DFT results

WV in #74, (001)-oriented surface, 4.3 Å film by DFT (r2SCAN) => computed band-gap energy 0.00 eV
GeTe2 in #122, (110)-oriented surface, 8.3 Å film by SCAN => ionization potential (IP) 4.40 eV